InGaZnO4 (R3m) with Nb on 4% of the Ga sites (4.9×10²⁰ cm⁻³), crystal with Ga and Zn in separate layers, periodic array of neutral dopants, at the undoped r2SCAN lattice, site symmetry m, no spin-orbit coupling by LAK on r2SCAN geometries (remark: not checked against measurements) → ΔE on doping of the lowest split VBM level -0.433 eV, share of the valence-band-edge spectral weight in the lowest split level 7 %, ΔE on doping of the 2nd-lowest split VBM level -0.004 eV, spectral weight w of the second-lowest-lying state split from the VB edge 89 %